DFT results

HfZr (P$\bar{6}$m2) was studied in r2SCAN, where its bulk modulus K equals 103 GPa.